Computed values

Pb2H2Cl4 (P21/c) / r²SCAN+rVV10 / mean distance from the Pb site to its first shell of neighbours 2.445 Å
InPbSb (Cm) / PBEsol / mean distance from the Pb site to its first shell of neighbours 3.330 Å
Sr4Mg4SnPb3 (Pm) / r2SCAN / mean distance from the Pb site to its first shell of neighbours 3.247 Å
PbCsH (P21/m) / PBEsol / mean distance from the Pb site to its first shell of neighbours 1.899 Å
Pb3PdPt2LaCa2 (Amm2) / PBEsol (remark: doubtful: the result may have an error that comes from the set-up or the analysis) / mean distance from the Pb site to its first shell of neighbours 3.077 Å